Calculated properties

Crystal	Space group	Case	Method	Remark	Substitution energy [eV]
SnGeBi₄Te₈	P1̄	Sb on the Te site (SbTe) (site 2 of 4), 1 in 16	SevenNet-0 (machine-learned potential)	doubtful: it includes the strain energy of another functional's geometry	0.73
4H-PbI₂	P6₃mc	Cu on the Pb site (CuPb), 1 in 8	PBE+D3(BJ)	-	2.43